rev-vdW-DF2 predicts that InSH (No. 6) (uniaxial [001] strain of -2%) has a mean atomic volume of 22.6 A^3/atom.